Rh5Sn3 (space group Pbam) by r²SCAN => K0 187 GPa
YHf3BN3 (space group Pm-3m), (1 0 0) facet by r²SCAN => E_surf 1.6 J/m^2